Calculated properties

1. a-Ga-Zn-O (cation ratio Ga:Zn = 1:2), O atom (neighbours Ga at 1.90 Å (which has 3 O), Zn at 1.97 Å (4 O), Zn at 2.02 Å (4 O), Zn at 2.05 Å (4 O); 2.77 Å from the defect) at an O vacancy (charge +1; the missing O was bonded to 1 Ga and 3 Zn; nearest metals Ga at 1.7 Å, Zn at 1.8 Å, Zn at 2.6 Å, Zn at 2.6 Å and Zn at 3.5 Å): r²SCAN (remark: a learned potential made the glass; this form is never the stable one in HSE06) net s spin on the atom (in its PAW sphere) 0.007 electrons, net p spin on the atom (in its PAW sphere) 0.060 electrons
2. [Fe(H₂O)₆]³⁺ + C₂H₈N₂ ⇌ [Fe(C₂H₉N₂)(OH)(H₂O)₄]³⁺ + H₂O in water, ligand, in any protonation state: ethylenediamine: LC-ωPBE-D3(BJ)/SMD//B3LYP-D4 with no outer waters (remark: the same calculation in ωB97M-V/SMD missed its lab check; the method's mean absolute error on like measurements is 8.8 log units) log10 of the binding constant at 25 °C 21.5
3. HF* dissociation to F* and H* on the Si-terminated Mo₃Si(110) surface: harmonic transition-state theory on RPBE//rev-vdW-DF2 log10 of the forward rate constant in s⁻¹ (200 °C) 7.8, log10 of the forward rate constant in s⁻¹ (300 °C) 8.5, log10 of the forward rate constant in s⁻¹ (400 °C) 8.9, log10 of the backward rate constant in s⁻¹ (300 °C, per site at unit coverages) 1.3, log10 of the reaction probability per collision from the gas (300 °C) -5.6
4. porous organosilicate glass (SiCOH) with a CH3:Si ratio of 2:3 (Si₂₇C₁₈O₄₅H₅₄ model), reaction Si-CH3 + H2 → Si-H + CH4 of one molecule with one Si-CH3 bond, for one 1.83 Å Si–C bond selected for low product energy, attacked Si coordinated by 3 O and 1 C, leaving C by 3 H and 1 Si, at 110°, 110° and 111° to the breaking bond: r2SCAN on r2SCAN+rVV10 geometries (remark: barely checked against measurements; the glass is a bond-switching model; other bonds change too; probably about 0.2 eV too low, to judge by coupled cluster on molecules) transition-state energy (relative to the free gas and the empty glass) 3.05 eV, activation barrier (from the molecule's lowest state beside the bond) 2.71 eV